First-principles data

formula; space group; case; functional; remark; result
m-ZrO2; -; Au-for-Zr substitution, charge +2, spin 1/2, about C1 symmetry, nucleus: O with 1 Au at 2.01 Å and 2 Zr at 2.18 to 2.26 Å, 2.64 Å from the atom with the most spin; HSE06; -; "¹⁷O isotropic hyperfine coupling constant -6.06 MHz; axial component of the ¹⁷O hyperfine tensor, (A∥ − A_iso)/2 -6.62 MHz; ¹⁷O NQCC -11.1 MHz; η 0.36; N↑ − N↓ in the atom's Voronoi cell 0.037 electrons; site-projected net spin of s character (PAW sphere) 0.001 electrons"
monoclinic HfO2; P21/c; Si on Hf's site next to Si on Hf's site, charge +1, spin 1/2, about C1 symmetry, nucleus: O with 1 Si at 1.75 Å and 2 Hf at 2.27 to 2.59 Å, with the most spin; HSE06; -; "¹⁷O isotropic hyperfine coupling constant -58.5 MHz; axial component of the ¹⁷O hyperfine tensor, (A∥ − A_iso)/2 -83.9 MHz; ¹⁷O NQCC 7.95 MHz; η 0.72; N↑ − N↓ in the atom's Voronoi cell 0.515 electrons; site-projected net spin of s character (PAW sphere) 0.011 electrons"
α-Al2O3; R-3c, rhombohedral; La-for-Al substitution paired with the O self-interstitial, charge +2, spin 1, about C1 symmetry, nucleus: O with 4 Al at 1.86 to 2.02 Å, 4.81 Å from the atom with the most spin; PBEsol on HSE06 geometries; -; "¹⁷O isotropic hyperfine coupling constant -7.65 MHz; axial component of the ¹⁷O hyperfine tensor, (A∥ − A_iso)/2 -10.0 MHz; ¹⁷O NQCC 1.20 MHz; N↑ − N↓ in the atom's Voronoi cell 0.122 electrons"
HfZrO4; Pc; Sc on Hf's site next to a vacancy of O, polar orthorhombic phase, Hf and Zr in alternate (001) planes, charge +2, spin 1/2, on the O site with 2 Hf and 1 Zr at a mean 2.11 Å, about C1 symmetry, nucleus: O with 2 Zr at 2.02 to 2.30 Å and 1 Hf at 2.11 Å, 2.54 Å from the atom with the most spin; r²SCAN on HSE06 geometries; in a test radical the isotropic part was over 25% off the all-electron value; "¹⁷O isotropic hyperfine coupling constant -22.4 MHz; axial component of the ¹⁷O hyperfine tensor, (A∥ − A_iso)/2 -22.6 MHz"
monoclinic Ga2O3; -; Mg-for-Ga substitution paired with a Sn-for-Ga substitution, charge +1, spin 1/2, on the Ga site with 6 O at a mean 2.00 Å and the Ga site with 6 O at a mean 2.00 Å, about C1 symmetry, nucleus: O with 2 Ga at 1.92 to 2.09 Å and 1 Mg at 2.12 Å, with the most spin; PBEsol on HSE06 geometries; -; "¹⁷O isotropic hyperfine coupling constant -21.7 MHz; axial component of the ¹⁷O hyperfine tensor, (A∥ − A_iso)/2 -76.8 MHz; ¹⁷O NQCC -6.35 MHz; N↑ − N↓ in the atom's Voronoi cell 0.527 electrons"